Computed values

ZnPt<sub>2</sub>Fe [#123] by r2SCAN meta-GGA => net moment 0.0 μB per atom
BaTiS3 [P63/mmc] by r2SCAN meta-GGA => density 4.06 g/cm³, energy above competing phases 22 meV/atom, cohesive energy 5.05 eV/atom, states at Fermi level 0.02 per eV per atom
Pa2OsSe [R-3m] by r2SCAN meta-GGA => bulk modulus 105 GPa
Mn<sub>4</sub>Cs<sub>3</sub>Sb<sub>2</sub>Cl<sub>17</sub> [#164] by r²SCAN+U+rVV10 => density 3.39 g/cm³, energy above competing phases 15 meV/atom
TlRbTe [#157] by r²SCAN+rVV10 => bulk modulus 20 GPa
Ni<sub>4</sub>Co<sub>2</sub>GdSi<sub>4</sub> [#38] by r2SCAN meta-GGA => volume 12 Å³ per atom
ZnMnGe [#129] by r2SCAN meta-GGA => density 6.86 g/cm³, energy above competing phases 39 meV/atom, cohesive energy 2.93 eV/atom, states at Fermi level 0.48 per eV per atom
V<sub>3</sub>KO<sub>5</sub> [#4] by r²SCAN+U => density 4.23 g/cm³, energy above competing phases 35 meV/atom
orthorhombic molybdenum monoboride by r2SCAN meta-GGA => calculated band gap 0.0 eV [experiment: band gap 0 eV (β, metallic, no gap)]
ZnNa<sub>2</sub>Te<sub>2</sub> [#72] by GGA-PBE => energy of formation -0.7 eV per atom
BiGdRa<sub>2</sub>O<sub>6</sub> [#123] by r2SCAN meta-GGA (remark: the crystal is unstable) => energy to give off O2 2.48 eV per molecule
UGeP [#129] by r2SCAN meta-GGA => volume 20 Å³ per atom